First-principles data

At the r2SCAN+rVV10 level, Zn_5 cluster on α-cristobalite SiO₂(101) functionalized with F at 4.9 per nm² (no reaction with the surface) (remark: this method missed its lab check; a larger cell may hold a lower, longer shape; the flat form isn't level) shows an energy of the non-flat (heaped or upright) geometry referenced to the flat-lying geometry of -0.57 eV. According to HSE06, Ca_Hf-Nb_Hf in monoclinic hafnium(IV) oxide (space group P2₁/c) (charge 0, spin 1/2, about C1 symmetry, nucleus: O with 2 Hf at 2.09 to 2.21 Å and 1 Ca at 2.27 Å, with the most spin) (remark: this charge is never the stable one) has a smallest-magnitude principal value of the ¹⁷O hyperfine tensor of 80.5 MHz, a principal component of A(¹⁷O) with the second-largest magnitude of 81.6 MHz, a principal component of A(¹⁷O) with the largest absolute value of -291 MHz and a core-polarization contribution to the ¹⁷O isotropic hyperfine coupling constant of 105 MHz. At the r2SCAN level, Ag_Zn-Sn_Zn in wurtzite zinc monoxide (space group P6₃mc) (charge +1, atom: Ag with 4 O at 2.19 to 2.53 Å, part of the defect) shows a QTAIM atomic charge of Ag in the ground state of 0.55 e. According to HISS, an As vacancy near the interface of HfO2 on In-terminated InAs(001) (5.0 Å into the InAs from interface 1, the upper cation-terminated (001) face of InAs against HfO2, at a site bonded to 4 In) (remark: one site in one model; one charge is only metastable; the same calculation in HSE06 missed its lab check) has a +2/+1 trap level above the InAs valence band edge of -0.11 eV, a +1/0 trap level above the InAs valence band edge of 1.01 eV, a +1/-1 trap level above the InAs valence band edge of 0.90 eV, a 0/-1 trap level above the InAs valence band edge of 0.78 eV and a -1/-2 trap level above the InAs valence band edge of 1.34 eV. According to r2SCAN, Cl-for-Al substitution at the Σ5 (310)[001] symmetric tilt grain boundary in RhAl of CsCl type (solute on the Al site 1.2 Å away from the interface plane, boundary area of 0.84 nm² per solute atom) (remark: not checked against measurements) has an E_seg relative to a substitutional site in bulk RhAl (negative if bound) of -1.33 eV. According to r2SCAN+rVV10, barium and niobium co-doped o-HfO₂ (Pbcn), dopant contents 3.12% Ba and 6.25% Nb of cation sites (zero stress, one Hf₂₉Nb₂BaO₆₄ special quasirandom structure (SQS)) has an effective CN of O of 2.8 and an average bond length of O of 2.076 Å. At the r2SCAN on r2SCAN+rVV10 geometries level, a surface Ti atom (bonded to 8 Si, and to C of the adsorbate; 0.1 Å below the adsorbate-free surface's top heavy atom) beside intact adsorbed CH2 on clean C54-TiSi₂(001) slab (at a coverage of 0.64/nm²) (remark: the thin slab distorts; the surface is metastable, as it has a lower form) shows an atoms-in-molecules (AIM) charge on Ti in the ground state of 1.21 e and a Bader charge of Ti with the core hole (hole charge included) of 0.81 e. According to LDA, monolayer AlSe (GaSe type) on monolayer PtSe₂, parallel-stacked, AbC BccB (stacking written from the bottom layer up, anion sites capitalized, lattice mismatch fully accommodated by strain) (remark: not checked against measurements) has an energy relative to AbC AbbA stacking of 3.81 meV per unit cell, an interlayer spacing d (between the facing atomic planes) of 3.071 Å, a potential step (top vacuum minus bottom vacuum) of 182.6 mV, an interlayer shear phonon frequency with the layers treated as rigid of 14.2 cm^-1 and an ω_LBM (rigid layers) of 28.8 cm^-1. At the r2SCAN level, a Ga atom (bonded to 4 O and 1 H; to 5 O without the defect; 1.98 Å from the defect) at an O vacancy with one H 2.4 Å away (charge -1; as H on metal; the missing O was bonded to 3 Ga; the metals nearest to the vacant site are Ga at 1.4 Å, Zn at 2.0 Å, Ga at 2.3 Å, Zn at 3.0 Å and Ga at 3.2 Å) in amorphous In-Ga-Zn oxide (In:Ga:Zn = 1:2:1) (remark: not checked against measurements; a learned potential made the glass; metals trap two of the electrons, and in HSE06 such forms are almost never as stable as charge +1; without the cell's charged background, about 0.2 eV higher per unit of positive charge; with the core hole its sign may differ) shows an initial-state chemical shift of the Ga 1s binding energy from its mean in the defect-free film of 0.07 eV and a Ga 1s BE shift (initial state only, same atom, defective minus pristine) of 0.28 eV. At the HSE06 ΔSCF on r2SCAN geometries level, a random atom in amorphous phase of In-Ga-Zn-O with 1:1:4 cation stoichiometry (no defects) (remark: not checked against measurements; a learned potential made the glass) shows a site-averaged Ga 2p CLS (12 sites, site BE minus mean Ga BE in the defect-free film) of 0.00 eV, a shift in Ga 2p core-electron binding energy (ΔCEBE) from the Ga average of the film without defects, minimum of 12 sites of -0.42 eV, a ΔBE(Ga 2p) relative to the Ga mean in the defect-free film (max of 12 sites) of 0.47 eV, a 1σ spread of the Ga 2p core-level binding-energy shift over 12 sites of 0.26 eV, a site-averaged In 3d CLS (12 sites, site BE minus mean In BE in the defect-free film) of -0.05 eV and a shift in In 3d core-electron binding energy (ΔCEBE) from the In average of the film without defects, minimum of 12 sites of -0.32 eV. At the PBE0-D3(BJ)//ωB97X-D3(BJ) level, the pre-reactive complex for the protonolysis reaction Ru(OH)₂F₃ + H₂O → Ru(OH)₃F₂ + HF in the gas phase (doublet spin state) (remark: not checked against measurements) shows a ΔH(298 K) relative to separated reactants of -53.9 kJ mol⁻¹. At the LAK with a full core hole on r2SCAN geometries level, an O atom (neighbours Zn at 1.95 Å (which has 4 O), In at 2.09 Å (6 O), In at 2.11 Å (6 O)) in amorphous indium zinc oxide with an atomic In:Zn ratio of 2:1 (pristine, quenched model 2, 1 eV broadening, energies calibrated against the measured ZnO peak) (remark: not checked against measurements; a learned potential made the glass) shows an O K-edge XAS peak cross-section (1st of 5 peaks) of 0.83 Mb, a σ_abs at O K-edge peak 2 of 5 of 0.64 Mb, an O K-edge absorption cross section at the 3rd of 5 peaks of 0.67 Mb, a photoabsorption cross-section σ at O K-edge peak 4 of 5 of 0.57 Mb and a photoabsorption cross-section σ at O K-edge peak 5 of 5 of 0.43 Mb.